Compound & Space group & System & Method & Remark & Electron effective mass [mₑ] \\
\hline
Cd2Pb2SSe2Te & Amm2 & - & r2SCAN+D3(BJ) & doubtful & 0.36 \\
C4H15B11Br6Ge & P-1 & - & rVV10 & - & 0.97 \\
cesium silver gold selenide CsAgAu2Se2 & C2/m & - & r²SCAN & doubtful & 0.37 \\
InSeO3Cl & P21/m & - & r²SCAN & - & 0.45 \\
rubidium zinc iodide RbZn2I5 & C2 & - & LDA & - & 0.33 \\
Sn2TiS2Se4 & P-3m1 & - & r2SCAN+rVV10 & - & 0.55 \\
La4SeS3O4 & Cm & P = 6 GPa & PBEsol & - & 0.51 \\
lithium tantalum oxide LiTaO2 & P6_3/mmc & - & PBEsol & - & 1.39 \\
Pb2Zn2Se3Te & P3m1 & - & PBEsol & - & 0.55 \\
Mg3S2Se & R3m & - & HSE06 & - & 0.25 \\
P3Cl14Br & I4/m & uniaxial [110] strain of -1% & r²SCAN & - & 0.86 \\
In4Ga2Se5S & P3m1 & -1.2% uniaxial strain along [1-100] & r2SCAN+D3(BJ) & - & 0.14 \\
LiScSeTe & R3m & - & SCAN+rVV10 & - & 1.51 \\
CsCuZnSe2 & Cmme & - & r²SCAN & - & 0.41 \\
beryllium zinc sulfide Be2Zn3S5 & R3m & - & PBEsol & - & 0.42 \\
Ga3B3As4P2 & P3m1 & - & LDA & doubtful: the gap is so narrow that the bands may be inverted & 0.27 \\
C22H12N2O2S & P-1 & P = 2 GPa & r2SCAN+D3(BJ) & doubtful & 4.00 \\
C6H9N5Pd & P-1 & - & r2SCAN+D3(BJ) & doubtful & 5.24 \\
BiSBr & Pnma & with the lattice vectors of BiSI & r2SCAN+D4 & - & 0.48 \\
rubidium lithium tungsten oxide RbLiWO4 & P6_3 & - & TM & - & 0.62 \\
C9H5N & P-1 & +1.5% biaxial strain parallel to (001) & rVV10 & - & 1.98 \\
C6H4BClF3AsO2 & C2/c & - & LDA & - & 3.77 \\
LaLuO3 & P3m1 & - & PBEsol & - & 1.07 \\
magnesium zinc indium oxide MgZnIn4O8 & Amm2 & - & mBJ & - & 0.29 \\